Simulation summary

InPbIO6 [P312, no. 149] by MPB, on r2SCAN with the gap of HSE06 => min. pitch of two adjacent waveguides operating at 450 nm 716 nm
SnTi3Y4O14 [R-3m, no. 166] by MPB, on r2SCAN with the gap of HSE06 => min. pitch of two adjacent waveguides operating at 450 nm 679 nm
cubic BZO [Pm-3m, no. 221], gap: HSE06, wavelength: 450, height: 90 by MPB, on r2SCAN with the gap of HSE06 => min. pitch of two adjacent waveguides operating at 450 nm 762 nm
Nb4Sr5O15 [P-3c1, no. 165] by MPB, on r2SCAN with the gap of HSE06 => min. pitch of two adjacent waveguides operating at 450 nm 679 nm
α-PbO2-type SnO2 [Pbcn] by MPB, on r2SCAN with the gap of HSE06 => min. pitch of two adjacent waveguides operating at 450 nm 819 nm
Mg3WO6 [R-3] by MPB, on r2SCAN with the gap of HSE06 => min. pitch of two adjacent waveguides operating at 450 nm 783 nm